Computed values

Silicon at the gallium position in In$_{2}$GaP$_{2}$Sb (space group Imm2) (1 out of 5) was studied in DFT-LDA (remark: doubtful: it includes the strain energy of another functional's geometry), where its energy of substitution equals 1.20 eV.
Within mBEEF, silicon at the phosphorus position in Sr$_{2}$PAt (space group R$\bar{3}$m) (1 out of 7) (remark: doubtful: it includes the strain energy of another functional's geometry) is found to have an energy of substitution of 3.13 eV.
Zinc at the gallium position in Ni$_{3}$Ga$_{2}$Al (space group P$\bar{3}$m1) (1 out of 12) was studied in r2SCAN-L (remark: doubtful: it includes the strain energy of another functional's geometry), where its energy of substitution equals 0.12 eV.
Cadmium at the aluminum position (11-fold site) in Ni$_{6}$ZnAl$_{8}$ (space group R$\bar{3}$) (1 out of 16) was studied in DFT-LDA (remark: doubtful: it includes the strain energy of another functional's geometry), where its energy of substitution equals 1.40 eV.
Gold at the copper position (next to 12 Cu) in AgCu$_{4}$ (space group I4/mmm) (1 out of 20) was studied in DFT (PBEsol), where its energy of substitution equals -0.18 eV.
Ag substituting for Rh in VRh3 (space group Pm-3m) (1 in 24) was studied in HSE06 hybrid DFT, where its energy of substitution equals 1.98 eV.
Within MS0, gallium at the cobalt position in Ru$_{3}$CoAl$_{4}$ (space group P4/mmm) (1 out of 4) (remark: doubtful: it includes the strain energy of another functional's geometry) is found to have an energy of substitution of 0.73 eV.
Within DFT (PBEsol), tellurium at the selenium position in MgZn$_{5}$S$_{5}$Se (space group P3m1) (1 out of 4) is found to have an energy of substitution of 0.94 eV.
Zirconium at the cobalt position in CoSn$_{2}$ (space group I4/mcm) (1 out of 8) was studied in HSE06 hybrid DFT, where its energy of substitution equals -0.49 eV.
Ruthenium at the titanium position in L12 TiRh$_{3}$ (1 out of 8) was studied in DFT (PBEsol), where its energy of substitution equals 2.51 eV.
Within r2SCAN+D3(BJ), antimony at the tin position (site 2 of 2) in HfNbSn$_{2}$S$_{8}$ (space group P3m1) (1 out of 6) is found to have an energy of substitution of 1.25 eV.
Platinum at the ruthenium position in MgRu$_{2}$Ge$_{2}$ (space group P4/mbm) (1 out of 12) was studied in DFT (PBEsol), where its energy of substitution equals -0.08 eV.
Nickel at the aluminum position in ZnAl$_{2}$O$_{4}$ spinel (1 out of 16) was studied in HSE06 hybrid DFT (remark: doubtful: it includes the strain energy of another functional's geometry), where its energy of substitution equals 5.68 eV.
Within r2SCAN+rVV10, Pb substituting for Ga in In2GaAlAs4 (space group I-42m) (1 in 5) (remark: doubtful) is found to have an energy of substitution of 1.47 eV.
Within HSE06 hybrid DFT, boron at the carbon position in Mg$_{2}$Ti$_{4}$CN (space group P$\bar{3}$m1) (1 out of 4) is found to have an energy of substitution of 1.47 eV.
Within MS2, calcium at the yttrium position (site 1 of 2) in LaY$_{2}$Sc$_{3}$O$_{9}$ (space group P1) (1 out of 4) (remark: doubtful: it includes the strain energy of another functional's geometry) is found to have an energy of substitution of 3.58 eV.